Simulation summary

single Cu adatom on Cu(100) with 25% of the surface-layer atoms replaced by Pd by transition-state theory on r2SCAN+rVV10 (remark: not checked against measurements; the added element's arrangement is assumed) → single-path hopping rate in the most favorable direction at 25 °C 85 s⁻¹, single-path hopping rate in the most favorable direction at 100 °C 12000 s⁻¹, single-path hopping rate in the most favorable direction at 250 °C 3.2e+06 s⁻¹, single-path hopping rate in the most favorable direction at 400 °C 7.2e+07 s⁻¹